| Compound | Case | Functional | Remark | Shortest bond length Zn-O [Å] | Longest bond length Zn-O [Å] | Bond length Zn-N (to the adsorbate) [Å] |
|---|---|---|---|---|---|---|
| hydroxylated (0001) surface of wurtzite ZnO with 5.6 bridging OH groups per nm² | surface Zn atom (bonded to 3 O, and to N of the adsorbate; 1.1 Å below the adsorbate-free surface's top heavy atom; one of 2 alike) beside the adsorbed product of the step O-H* + ZrCp(NMe2)3 → O-Zr(C5H5)(NMe2)2* + HNMe2, coverage 0.92 per nm² | r²SCAN+rVV10 | the slab has an unscreened polarization field; the product may have lower forms | 1.97 | 2.02 | 2.06 |